Computed values

Formula & Space group & Method & Bulk modulus B [GPa] \\
\hline
CuPdO$_2$ & Cmme & r2SCAN+U & 172 \\